Relaxed structures from a DFT study of interstitial Cu at the As core of the 90° Shockley partial in AlAs (F-43m)

They can include metastable forms and reference structures, such as a clean host or a free molecule. Learned potentials proposed many of the starting structures, and made any amorphous part.

The defect in the dipole's cell (Al288As288Cu, charge +1), relaxed in r2SCAN:
577
Lattice="19.6482 -19.728 0.0167 22.0094 19.728 -0.0284 0 0 16.0645" pbc="T T T"
As 20.438 -16.869 0.036
Al 22.73 -16.023 0.033
As 15.659 -13.612 0.013
As 22.631 -13.564 0.012
Al 17.985 -12.77 0.019
As 10.977 -10.316 0.016
As 17.968 -10.303 0.005
Al 8.627 -6.14 0.015
As 36.348 -3.772 0
As 8.549 -3.67 0.025
Al 3.859 -2.875 0.032
Al 31.908 -2.909 0.039
As 7.633 2.895 -0.004
Al 30.488 3.648 -0.01
Al 37.777 3.649 -0.01
As 30.595 6.122 0.007
Al 32.954 6.91 -0.002
As 25.999 9.45 -0.015
Al 21.381 10.249 -0.017
Al 14.466 10.267 -0.016
Al 28.327 10.271 -0.003
As 14.455 12.715 0.008
As 21.362 12.7 -0.001
As 28.316 12.742 -0.008
Al 23.661 13.546 -0.008
As 23.569 16.004 0.007
Al 18.97 16.801 0.02
As 32.128 -0.517 0.075
As 38.454 -0.466 0.092
As 3.529 -0.424 0.117
Al 1.203 0.415 0.086
Al 8.005 0.437 0.071
Al 14.053 0.633 0.153
Al 11.517 0.654 1.529
Cu 33.306 1.004 1.497
As 12.256 -3.622 1.871
Al 28.487 -2.938 1.948
As 28.649 -0.479 1.916
As 35.108 -0.434 1.893
As 10.95 2.991 1.935
Al 8.707 7.051 1.949
As 16.981 -16.867 2.04
Al 19.29 -16.03 2.045
As 19.173 -13.573 2.025
As 26.067 -13.51 1.992
Al 14.458 -12.822 2.023
Al 21.481 -12.745 2.02
As 14.468 -10.329 2.011
As 21.451 -10.287 2.007
As 28.349 -10.242 1.977
Al 16.803 -9.487 2.015
Al 30.665 -9.471 1.978
Al 9.823 -9.436 2.022
Al 23.756 -9.449 2.001
As 16.853 -7.011 2.012
As 23.787 -6.996 1.99
As 30.674 -7.04 1.969
As 9.843 -6.936 2.02
Al 19.192 -6.189 2.002
Al 26.097 -6.182 1.978
Al 32.956 -6.189 2.035
Al 12.192 -6.117 1.954
As 5.069 -3.676 2.047
As 19.318 -3.723 2.002
As 26.179 -3.729 1.965
Al 14.68 -2.872 1.971
Al 21.658 -2.882 1.987
Al 35.182 -2.876 1.98
As 15.17 -0.439 2.034
As 21.932 -0.427 1.991
Al 17.487 0.408 1.988
Al 24.262 0.43 1.971
As 31.685 2.733 2
As 4.232 2.87 2.023
As 17.733 2.859 1.984
As 24.634 2.874 1.988
Al 34.252 3.441 1.995
Al 20.048 3.693 1.982
Al 26.998 3.695 1.999
Al 6.482 3.775 1.98
Al 13.224 3.836 1.986
As 34.14 5.98 1.976
As 20.164 6.148 1.98
As 27.105 6.159 1.996
As 13.286 6.261 1.984
Al 15.601 7.01 1.983
Al 22.479 6.983 1.986
Al 29.455 6.952 2.025
As 15.616 9.45 1.983
As 22.53 9.44 1.993
As 29.504 9.439 2.007
Al 17.921 10.253 1.98
Al 24.843 10.281 1.994
As 17.903 12.7 1.979
As 24.835 12.744 2.003
Al 20.197 13.527 1.998
Al 27.151 13.585 2.005
As 20.116 15.979 2.021
Al 22.39 16.836 2.015
As 32.917 -3.734 2.098
Al 7.386 -2.8 2.069
Al 30.952 0.268 2.113
Al 4.705 0.433 2.096
Al 39.462 0.425 2.102
As 22.119 19.294 2.056
As 7.095 -0.342 2.199
As 11.8 -0.422 3.732
As 29.502 -3.903 3.945
Al 11.185 -2.817 3.933
Al 27.654 0.405 3.921
Al 36.111 0.432 3.891
As 15.696 -13.566 4.033
As 22.631 -13.571 4.031
Al 18.015 -12.746 4.033
Al 24.923 -12.733 4.017
As 10.989 -10.319 4.014
As 17.987 -10.286 4.021
As 24.889 -10.284 4.007
Al 20.306 -9.464 4.015
Al 27.189 -9.475 3.991
Al 13.313 -9.45 4.009
As 13.342 -6.952 3.991
As 20.347 -7.004 4.007
As 27.194 -7.041 3.987
Al 29.511 -6.314 3.977
Al 15.698 -6.16 4.016
Al 22.664 -6.169 3.999
Al 8.691 -6.038 4.032
As 15.796 -3.681 4.019
As 22.781 -3.712 3.992
As 36.334 -3.749 3.965
As 8.722 -3.514 4.049
Al 3.837 -2.875 4.049
Al 18.18 -2.885 4.009
Al 25.101 -2.882 3.979
As 18.499 -0.432 4.044
As 25.345 -0.426 3.981
Al 14.071 0.425 4.033
Al 20.85 0.41 4.017
As 28.189 2.83 3.995
As 35.539 2.848 4.016
As 14.31 2.883 3.962
As 21.162 2.859 3.993
As 7.55 3.017 4.017
Al 16.614 3.7 3.985
Al 23.495 3.705 3.992
Al 37.841 3.708 4.027
Al 9.828 3.831 3.976
As 30.639 6.056 4.02
As 16.713 6.152 3.985
As 23.625 6.165 3.993
As 9.849 6.264 3.953
Al 32.986 6.904 3.977
Al 19.023 6.969 3.984
Al 25.953 7.004 3.996
Al 12.147 7.055 3.988
As 19.063 9.42 3.981
As 12.154 9.485 3.986
As 26.018 9.473 4
Al 14.469 10.251 3.988
Al 21.367 10.256 3.995
Al 28.349 10.312 4.002
As 14.463 12.689 3.995
As 21.349 12.712 4.004
As 28.369 12.8 4.006
Al 16.749 13.526 3.975
Al 23.649 13.551 4.008
As 23.551 16.008 4.025
Al 18.953 16.833 4.013
As 20.449 -16.862 4.064
Al 22.745 -16.026 4.055
Al 31.723 -3.011 4.126
As 3.532 -0.418 4.073
As 38.398 -0.436 4.104
Al 1.205 0.421 4.081
Al 30.629 3.555 4.083
Al 8.042 0.625 4.308
As 31.189 -0.599 4.554
Al 10.368 0.648 5.391
As 28.931 -0.606 5.747
As 34.921 -0.463 5.795
Al 28.491 -3.02 5.949
Al 35.173 -2.929 5.946
As 10.966 2.971 5.939
As 19.173 -13.572 6.049
As 26.058 -13.515 6.044
Al 14.514 -12.746 6.036
Al 21.481 -12.747 6.041
As 14.495 -10.274 6.021
As 21.449 -10.288 6.027
As 28.34 -10.254 6.003
Al 16.829 -9.461 6.028
Al 23.754 -9.453 6.014
Al 30.65 -9.473 6.015
Al 9.827 -9.434 6.017
As 16.873 -6.994 6.016
As 23.785 -7.001 6.008
As 30.653 -7.04 6.01
As 9.848 -6.935 6.03
Al 32.963 -6.28 6.024
Al 19.21 -6.179 6.016
Al 26.097 -6.199 5.999
Al 12.194 -6.109 6.017
As 32.943 -3.846 6.049
As 5.037 -3.702 6.049
As 19.339 -3.717 6.007
As 26.174 -3.749 5.99
As 12.253 -3.611 6.019
Al 21.682 -2.878 6.008
Al 7.344 -2.823 6.048
As 21.988 -0.426 6.011
Al 24.317 0.43 6.003
As 17.709 2.858 6
As 24.647 2.878 5.992
Al 20.034 3.688 5.995
Al 27.007 3.699 5.972
Al 34.302 3.69 6.004
Al 13.238 3.777 5.954
As 20.156 6.142 5.991
As 13.281 6.215 5.983
As 27.113 6.163 5.994
As 34.195 6.153 5.999
Al 8.703 7.036 5.977
Al 15.591 6.992 5.989
Al 22.471 6.982 5.995
Al 29.463 6.964 5.997
As 15.612 9.432 5.992
As 22.523 9.439 5.999
As 29.507 9.448 6.002
Al 17.918 10.238 5.983
Al 24.837 10.276 6.004
As 17.901 12.685 5.968
As 24.822 12.737 6.013
Al 20.189 13.533 6.007
Al 27.137 13.568 6.01
As 20.097 15.99 6.019
Al 22.378 16.841 6.035
As 16.988 -16.861 6.086
Al 19.296 -16.031 6.08
Al 14.657 -2.849 6.051
As 14.979 -0.387 6.143
Al 4.512 0.417 6.141
Al 17.369 0.414 6.053
Al 39.45 0.427 6.107
As 31.965 2.815 6.074
As 4.214 2.872 6.064
Al 6.476 3.769 6.052
As 22.123 19.303 6.079
As 6.809 -0.413 6.171
Al 32.657 0.423 6.213
As 10.369 -0.397 7.702
Al 35.961 0.411 7.808
As 36.32 -3.818 7.931
Al 10.875 -2.827 7.949
As 25.557 -0.414 7.936
Al 27.959 0.419 7.902
Al 9.865 3.81 7.947
Al 24.909 -12.692 8.038
As 10.984 -10.271 8.035
As 17.981 -10.288 8.043
As 24.896 -10.246 8.027
Al 13.326 -9.46 8.032
Al 20.304 -9.463 8.037
Al 27.204 -9.436 8.011
As 13.372 -6.981 8.009
As 20.352 -6.998 8.029
As 27.235 -6.988 8.011
Al 15.721 -6.18 8.028
Al 22.675 -6.162 8.022
Al 29.547 -6.2 8.017
Al 8.63 -6.14 8.043
As 15.85 -3.714 8.02
As 22.812 -3.699 8.015
As 29.603 -3.742 8.002
Al 18.213 -2.893 8.02
Al 25.145 -2.861 8.006
As 18.546 -0.443 8.009
Al 20.873 0.414 8.004
As 35.454 2.838 8.024
As 7.632 2.893 8.031
As 21.163 2.864 8.001
As 28.214 2.866 7.951
As 14.335 3.03 8.005
Al 30.609 3.646 8.007
Al 23.497 3.708 7.992
Al 16.658 3.751 8.008
As 30.632 6.126 8
As 9.848 6.242 7.981
As 16.727 6.19 8.004
As 23.619 6.165 8.001
Al 12.15 7.021 7.995
Al 19.038 6.981 7.997
Al 25.949 6.989 7.999
Al 32.971 6.972 7.993
As 19.072 9.425 7.988
As 12.152 9.454 8.001
As 26.001 9.452 8.009
Al 14.467 10.216 8.006
Al 21.374 10.259 8.006
Al 28.328 10.276 8.01
As 14.454 12.65 8.014
As 21.354 12.713 8.009
As 28.318 12.745 8.017
Al 16.746 13.465 7.969
Al 23.653 13.556 8.024
As 23.552 16.016 8.043
Al 18.915 16.804 8.011
As 20.43 -16.87 8.106
Al 22.726 -16.027 8.085
As 15.676 -13.58 8.059
As 22.625 -13.567 8.056
Al 18 -12.755 8.056
As 8.552 -3.67 8.057
Al 31.932 -3.053 8.107
Al 3.845 -2.869 8.073
As 38.257 -0.461 8.065
Al 8.011 0.436 8.11
Al 37.781 3.684 8.051
As 3.465 -0.423 8.182
Al 1.11 0.404 8.172
Al 14.047 0.634 8.186
As 32.467 -0.646 8.455
As 34.687 -0.656 9.586
Al 11.518 0.65 9.569
As 12.258 -3.618 9.903
Al 35.184 -3.078 9.936
As 26.064 -13.509 10.029
As 21.45 -10.291 10.046
As 28.336 -10.245 10.017
Al 30.646 -9.478 10.023
Al 23.759 -9.442 10.04
As 16.862 -7.005 10.047
As 23.808 -6.985 10.03
As 30.646 -7.045 10.027
Al 19.201 -6.183 10.037
Al 26.122 -6.155 10.023
Al 12.195 -6.111 9.989
As 19.336 -3.716 10.034
As 26.244 -3.696 10.018
Al 14.68 -2.868 10.004
Al 21.682 -2.872 10.018
Al 28.563 -2.882 10.027
As 22.005 -0.42 9.997
As 28.877 -0.426 9.988
Al 17.484 0.416 10.017
Al 24.368 0.421 9.952
As 17.731 2.867 10.014
As 24.653 2.874 9.985
As 10.949 2.986 9.97
Al 34.103 3.622 9.989
Al 20.047 3.701 10.01
Al 27.013 3.69 9.973
Al 6.487 3.776 10.016
Al 13.223 3.83 10.021
As 34.116 6.104 10
As 20.161 6.155 10.011
As 27.115 6.157 9.996
As 13.284 6.252 10.02
Al 8.702 7.048 9.986
Al 15.6 6.995 10.019
Al 22.478 6.987 10.011
Al 29.457 6.978 10.009
As 15.614 9.43 10.02
As 22.527 9.445 10.016
As 29.503 9.457 10.017
Al 17.924 10.214 9.997
Al 24.844 10.279 10.019
As 17.907 12.65 9.969
As 24.833 12.742 10.028
Al 20.187 13.508 10.013
Al 27.151 13.581 10.032
As 20.086 15.965 10.01
Al 22.353 16.834 10.047
As 16.922 -16.899 10.112
Al 19.256 -16.055 10.106
As 19.148 -13.594 10.071
Al 14.458 -12.801 10.062
Al 21.464 -12.753 10.062
As 14.474 -10.313 10.05
Al 16.808 -9.48 10.052
Al 9.823 -9.423 10.051
As 9.845 -6.928 10.051
Al 32.966 -6.344 10.064
As 32.948 -3.932 10.112
As 5.069 -3.68 10.075
Al 7.386 -2.804 10.1
As 15.169 -0.435 10.065
Al 4.701 0.429 10.125
As 31.69 2.834 10.055
As 4.241 2.868 10.062
As 21.914 19.281 10.138
As 7.093 -0.347 10.23
Al 31.178 0.416 10.225
Al 39.168 0.379 10.155
As 11.809 -0.427 11.769
Al 34.482 0.389 11.84
As 36.367 -3.897 11.925
As 24.909 -10.257 12.043
Al 13.31 -9.447 12.049
Al 27.212 -9.424 12.03
As 20.344 -7.021 12.04
As 27.249 -6.973 12.031
As 13.342 -6.95 12.027
Al 15.697 -6.159 12.049
Al 22.664 -6.17 12.033
Al 29.562 -6.174 12.037
As 15.797 -3.68 12.049
As 22.799 -3.709 12.023
As 29.646 -3.718 12.04
Al 18.181 -2.882 12.032
Al 25.124 -2.864 12.018
Al 11.187 -2.82 11.967
As 25.403 -0.411 11.99
Al 20.869 0.411 12.013
Al 27.724 0.443 11.976
As 35.22 2.759 11.989
As 14.314 2.881 11.996
As 21.169 2.862 12.013
As 28.127 2.882 12.007
As 7.557 3.016 12.049
Al 16.618 3.702 12.021
Al 23.505 3.701 12.001
Al 9.833 3.83 12.011
As 16.714 6.153 12.026
As 23.63 6.163 12.013
As 30.597 6.156 12.036
As 9.849 6.262 11.986
Al 32.953 6.942 12.028
Al 12.145 7.048 12.023
Al 19.025 6.969 12.022
Al 25.961 6.995 12.011
As 19.059 9.421 12.02
As 12.149 9.475 12.02
As 26.019 9.466 12.023
Al 14.469 10.212 12.039
Al 21.367 10.249 12.024
Al 28.35 10.307 12.03
As 21.342 12.704 12.028
As 28.37 12.795 12.035
Al 16.763 13.408 11.979
Al 23.646 13.54 12.034
As 23.543 15.998 12.041
As 20.456 -16.868 12.093
Al 22.751 -16.02 12.085
As 15.607 -13.688 12.073
As 22.635 -13.564 12.065
Al 17.945 -12.812 12.072
Al 24.929 -12.712 12.051
As 10.981 -10.293 12.057
As 17.957 -10.336 12.055
Al 20.283 -9.488 12.05
Al 8.692 -6.043 12.067
As 8.725 -3.52 12.08
Al 3.83 -2.881 12.072
Al 31.956 -2.925 12.1
As 3.508 -0.425 12.082
As 18.512 -0.429 12.059
Al 1.171 0.41 12.078
Al 14.077 0.424 12.068
Al 37.662 3.544 12.066
Al 30.504 3.692 12.052
As 14.465 12.636 12.056
Al 18.974 16.683 12.069
As 32.207 -0.464 12.234
As 38.19 -0.624 12.326
Al 8.058 0.625 12.328
Al 10.378 0.65 13.421
As 35.928 -0.619 13.526
As 28.358 -10.23 14.033
Al 23.755 -9.442 14.045
Al 30.668 -9.433 14.04
As 16.858 -7.02 14.044
As 23.799 -6.986 14.041
As 30.696 -6.99 14.039
Al 19.194 -6.194 14.042
Al 26.111 -6.155 14.034
As 19.325 -3.729 14.03
As 26.219 -3.699 14.029
Al 35.377 -3.02 13.954
Al 21.665 -2.885 14.024
Al 28.532 -2.872 14.034
As 21.963 -0.432 14.016
As 28.769 -0.418 13.986
Al 24.283 0.43 13.995
As 17.718 2.856 14.032
As 24.622 2.878 14.019
As 10.971 2.973 13.974
Al 34.075 3.575 14.026
Al 20.044 3.686 14.025
Al 26.97 3.713 14.019
Al 13.243 3.776 13.989
As 20.161 6.143 14.027
As 34.107 6.067 14.042
As 13.286 6.213 14.015
As 27.1 6.174 14.031
Al 15.594 6.992 14.034
Al 22.48 6.975 14.025
Al 8.713 7.055 14.005
As 15.614 9.432 14.05
As 22.524 9.434 14.031
As 29.498 9.461 14.047
Al 17.919 10.238 14.032
Al 24.841 10.265 14.034
As 17.898 12.684 14.029
As 24.822 12.726 14.04
Al 27.138 13.559 14.04
As 16.952 -16.924 14.078
Al 19.265 -16.049 14.086
As 19.153 -13.591 14.075
As 26.069 -13.503 14.072
Al 14.443 -12.818 14.071
Al 21.468 -12.752 14.069
As 14.466 -10.329 14.051
As 21.447 -10.291 14.058
Al 16.8 -9.495 14.057
Al 9.823 -9.438 14.069
As 9.845 -6.938 14.071
Al 33.007 -6.2 14.065
Al 12.191 -6.111 14.053
As 5.04 -3.71 14.07
As 33.055 -3.746 14.099
As 12.253 -3.612 14.053
Al 7.346 -2.828 14.074
Al 14.658 -2.85 14.082
Al 4.533 0.418 14.135
Al 17.381 0.412 14.075
As 31.651 2.828 14.065
As 4.228 2.875 14.084
Al 6.485 3.778 14.078
Al 29.444 6.984 14.053
Al 20.202 13.49 14.056
As 20.121 15.933 14.088
Al 22.391 16.818 14.063
As 22.16 19.282 14.085
As 6.824 -0.417 14.18
As 14.989 -0.389 14.173
Al 31.082 0.408 14.2
Al 39.49 0.373 14.156
As 10.363 -0.397 15.732
Al 36.15 0.347 15.896
Al 27.207 -9.431 16.038
As 13.365 -7 16.039
As 27.236 -6.987 16.037
Al 22.655 -6.172 16.047
Al 29.545 -6.191 16.038
As 29.62 -3.752 16.024
As 15.843 -3.724 16.049
As 22.771 -3.713 16.039
Al 18.205 -2.901 16.046
Al 25.09 -2.869 16.024
Al 10.873 -2.827 15.981
As 18.541 -0.451 16.037
As 25.34 -0.414 16.017
Al 20.865 0.409 16.027
Al 27.658 0.43 15.967
As 35.44 2.75 15.954
As 21.164 2.858 16.036
As 28.105 2.866 16.033
As 14.341 3.029 16.039
Al 16.665 3.747 16.042
Al 23.497 3.702 16.037
Al 9.866 3.815 15.977
As 9.854 6.249 16.008
As 16.733 6.186 16.043
As 23.62 6.159 16.04
Al 12.156 7.032 16.021
Al 19.041 6.987 16.037
Al 25.948 6.987 16.047
As 19.071 9.435 16.039
As 12.163 9.467 16.02
Al 16.755 13.51 16.039
Al 24.915 -12.689 16.064
As 24.9 -10.244 16.054
Al 13.312 -9.484 16.062
Al 20.292 -9.473 16.065
As 20.335 -7.01 16.056
Al 15.712 -6.192 16.056
